Calculated properties

| Crystal | System | Functional | Lowest Pb–OH Wiberg bond index | Greatest Wiberg bond index from Pb to a hydroxido ligand |
|---|---|---|---|---|
| [Pb(OH)3]⁻ dissolved in water | distorted trigonal pyramidal, singlet | ωB97M-V/SMD//B3LYP-D4 with no outer waters | 0.49 | 0.52 |